First-principles data

Compound	Space group	Case	Theory	Remark	Result
Sc2Co3Ga	No. 166	external pressure of 5 GPa	PBEsol	-	density of electronic states g(E) within roughly 0.2 eV on either side of the Fermi level 1.168 states/eV per atom
Ag2AsS3	No. 44	ε_biax = -1.5% in the (100) plane	PBEsol	doubtful: the average over energy may be far from the value at the Fermi level itself, and can even change the other way	density of electronic states g(E) within roughly 0.2 eV on either side of the Fermi level 0.499 states/eV per atom
Mo2N	No. 141	-	HSE06	-	density of electronic states g(E) within roughly 0.2 eV on either side of the Fermi level 0.524 states/eV per atom
NbW2Mo3	No. 38	-	BEEF-vdW	-	density of electronic states g(E) within roughly 0.2 eV on either side of the Fermi level 0.494 states/eV per atom
NiGaP	F-43m	-	r2SCAN	-	density of electronic states g(E) within roughly 0.2 eV on either side of the Fermi level 0.277 states/eV per atom; average vF 6.231 10⁵ m/s; polycrystalline shear modulus in the Voigt-Reuss-Hill approximation 31.15 GPa; Young's modulus (Voigt–Reuss–Hill average) 86.77 GPa; elastic stiffness c11 161.9 GPa; elastic stiffness c12 121.3 GPa
PdAl2	No. 225	-	r2SCAN	-	density of electronic states g(E) within roughly 0.2 eV on either side of the Fermi level 0.371 states/eV per atom; average vF 10.96 10⁵ m/s; polycrystalline shear modulus in the Voigt-Reuss-Hill approximation 38.41 GPa; Young's modulus (Voigt–Reuss–Hill average) 104.3 GPa; elastic stiffness c11 164.9 GPa; elastic stiffness c12 100.0 GPa
HfNiBi	No. 216	ε_biax = -1.5% in the (110) plane	r2SCAN	-	density of electronic states g(E) within roughly 0.2 eV on either side of the Fermi level 0.552 states/eV per atom; average vF 5.053 10⁵ m/s; total energy per atom referenced to zero strain 4.517 meV atom⁻¹; ⟨σ∥⟩ (tension positive) -2.467 GPa
RuPt2Ag	No. 123	-	PBEsol	-	density of electronic states g(E) within roughly 0.2 eV on either side of the Fermi level 1.029 states/eV per atom; average vF 3.573 10⁵ m/s; polycrystalline shear modulus in the Voigt-Reuss-Hill approximation 95.23 GPa; Young's modulus (Voigt–Reuss–Hill average) 251.3 GPa; elastic stiffness c11 429.4 GPa; elastic stiffness c12 121.8 GPa